crystal & system & theory & remark & result \\
\hline
gaseous Y(vinyl)Cl2⁺ & doublet, rearranged, cation of: dichloro(vinyl)yttrium & ωB97X-D3(BJ) & - & zero-point energy 1.114 eV; smallest harmonic wavenumber 35 cm-1; maximum harmonic wavenumber ν̃_max 3196 cm-1 \\
Mo adatom on Si-precovered Mo(110) (14.3 Si/nm²) & simulation cell of 1.12 nm² in the surface plane & rev-vdW-DF2 & the surface itself rearranges & closest Mo(ads)–Si(surf) contact 2.45 Å; shortest Mo_ads–Mo_surf distance 2.52 Å \\
gaseous RuOF & 10 Pa in 100 Pa of N2 & unimolecular rate theory on r2SCAN-D4//PBE0-D3(BJ) & the same calculation in ωB97M-V missed its lab check on main-group rates; the fastest channel needs a change of spin, so may be far slower; a ground state's spin is unsure; spin-orbit coupling is treated only roughly & log₁₀ k$_{uni}$,tot (s⁻¹), upper bound for one-step decomposition at T = 100 °C -51.2; log₁₀ k$_{uni}$,tot (s⁻¹), upper bound for one-step decomposition at T = 200 °C -38.4; log₁₀ k$_{uni}$,tot (s⁻¹), upper bound for one-step decomposition at T = 300 °C -30.0; log₁₀ k$_{uni}$,tot (s⁻¹), upper bound for one-step decomposition at T = 400 °C -24.2 \\
α-cristobalite SiO2(101) with 4.9 single silanols per nm² & intact adsorbed Al(iBu)3, coverage 0.61 per nm² & r2SCAN on r2SCAN+rVV10 geometries & - & vacuum-level shift upon adsorption (vs. the adsorbate-free surface) 0.12 eV \\
amorphous InGaZnO$_4$ generated with a cooling rate of 270 K/ps & In atom (bonded to 6 O; 3.76 Å from the defect) at an O vacancy holding one H (charge +1; as H on metal; the missing O was bonded to 2 In and 2 Zn; nearest metals In at 1.9 Å, In at 2.4 Å, Zn at 2.8 Å, Zn at 2.8 Å and Zn at 3.0 Å) & DFT (r2SCAN) & such values missed their lab check, which had only other elements; a learned potential made the glass; the sign means little, as η is near 1 & indium-115 quadrupolar coupling C_Q 231 MHz; asymmetry parameter η of the electric field gradient tensor 0.94 \\
gas-phase formation of Zr(CH$_3$)Cl$_3$ and Al(CH$_3$)$_2$Cl from ZrCl$_4$ and Al(CH$_3$)$_3$ via ligand exchange & - & PW6B95-D3(BJ)//ωB97X-D3(BJ) & not checked against measurements & 298 K reaction enthalpy 13.9 kJ/mol \\
a-Ta$_3$N$_5$ & reaction Ta-N + HF → Ta-F + H-N of one molecule with one Ta-N bond, arithmetic mean across 3 typical bonds & rev-vdW-DF2 on r2SCAN+rVV10 geometries & the same calculation in r2SCAN+rVV10 missed its lab check on reaction energies; a learned potential made the glass; the search is unsure in glasses with a metal; many such bonds gave no path; at some sites the attacked bond doesn't fully break; at some sites the search may have missed a lower form & E(product) − E(empty glass) − E(free molecule) 0.00 eV \\
ClF$_3$ on an initially clean (010) face of NiSi, orthorhombic Pnma cell, shortest axis b & coverage 0.89 per nm², reacted: split into Cl (on Si) and 3 × F (on Si), 3 Cl-F bonds opened & r2SCAN+rVV10 & not checked against measurements; the thin slab distorts; the surface is metastable, as it has a lower form & adsorption energy of the reacted state relative to the gas-phase molecule (negative if exothermic) -14.14 eV \\
m-HfO$_2$ & $\mathrm{N_{O}}$-$\mathrm{Sr_{Hf}}$ pair, charge -1, at a 3-fold site of O, C1 symmetry, atom: the defect's N, with 1 O, 3 Hf and 1 Sr as neighbours & DFT (r2SCAN) & - & single-atom spring constant k$_{max}$ along the stiffest direction with all other atoms clamped 32.0 eV/Å²; on-site IFC (intermediate axis, other atoms fixed) 16.4 eV/Å²; lowest eigenvalue of the single-atom Hessian (all other atoms frozen) 5.34 eV/Å² \\
gaseous Ni(CO)2(NMe3) & name: dicarbonyl(trimethylamine)nickel & ωB97M-V without VV10//ωB97X-D3(BJ) & not checked against measurements & average static electronic dipole polarizability 15.8 Å³ \\
N occupying the oxygen site in amorphous 10:1:1 In-Ga-Zn oxide & O site originally coordinated by three In at 2.07, 2.10 and 2.16 Å, Fermi level at the CBM, relative to ½N$_2$ and ½O$_2$ & DFT (r2SCAN) & a learned potential made the glass; not checked against measurements, and a related check on crystals missed; one site in one model; in a larger cell the conduction band may take its electrons & E$_{form}$, charge state -1 5.05 eV \\
isolated Sr⁰–Ta⁰ atom pair & best candidate found for the electronic ground state & scalar-relativistic r2SCAN & - & excitation energy from the lowest to the next electron configuration found at 2.2 Å 0.29 eV; excitation energy from the lowest to the next electron configuration found at 2.4 Å 0.38 eV; excitation energy from the lowest to the next electron configuration found at 2.6 Å 0.11 eV \\
Si(100)-(2×1) surface with every surface dimer terminated by one Br per atom & etch step Br2(g) → Br (near the surface, with no covalent bond to it) + Br (on its neighbour Si), with none of the surface's bonds parted, where Br isn't free, but shares its unpaired electron with Br, 2.9 Å away (the first reaction of Br2 near the Si-Si back bond of (*Si)2(*SiBr)SiBr), lateral cell area of 1.18 nm² & transition-state theory on HSE06-D3(BJ)//r2SCAN+rVV10 & r2SCAN+rVV10 missed its lab check on barriers; a higher saddle may lie on the way; a lower path may exist; a spin crossing wasn't calculated; a structure isn't fully relaxed; another bond may react more easily; the saddle may be that of another motion & common logarithm of the reaction frequency per free site in s⁻¹ at 25 °C, gas supplied at 1 Torr -22.1; common logarithm of the reaction frequency per free site in s⁻¹ at 250 °C, gas supplied at 1 Torr -11.4; common logarithm of the reaction frequency per free site in s⁻¹ at 600 °C, gas supplied at 1 Torr -5.6; log10 of the surface reaction rate constant in s⁻¹ at 25 °C, from the adsorbed state -16.1; log10 of the surface reaction rate constant in s⁻¹ at 250 °C, from the adsorbed state -3.7; log10 of the surface reaction rate constant in s⁻¹ at 600 °C, from the adsorbed state 2.8 \\
isolated N⁰–Cu⁰ atom pair & lowest-lying state found, unrestricted orbitals & scalar-relativistic r2SCAN & - & number of spin-up minus spin-down electrons with the atoms 0.9 Å apart 2; number of spin-up minus spin-down electrons with the atoms 1 Å apart 2; number of spin-up minus spin-down electrons with the atoms 1.1 Å apart 2; number of spin-up minus spin-down electrons with the atoms 1.2 Å apart 2; number of spin-up minus spin-down electrons with the atoms 1.3 Å apart 2; number of spin-up minus spin-down electrons with the atoms 1.4 Å apart 2 \\
ionization of [Ti(OH)(H$_2$O)$_5$]²⁺ in water to H⁺ and the conjugate base [Ti(OH)$_2$(H$_2$O)$_4$]⁺ & - & ωB97M-V/SMD//B3LYP-D4 with no outer waters and a literature proton hydration energy & this method missed its lab check; the method's mean absolute error on like measurements is 4.1 log units & negative base-10 logarithm of the acid dissociation constant at 25 °C 2.2; standard Gibbs free energy change for the reaction at 25 °C 12.4 kJ/mol \\
first transition state in the aqueous cleavage of the Si-N bond of SiH(OH)2-NHSiH3 (a cluster model of silicon nitride) by F⁻ & 3 further explicit waters, etchant at 1 mol/L, associative path; at this point: Si-F forms & B3LYP-D4/C-PCM & - & r(Si–N_leaving) 1.714 Å; magnitude of the imaginary wavenumber 42 cm-1; bond-forming Si–F distance 2.412 Å; angle between the incoming and leaving groups at the reaction center 78 deg \\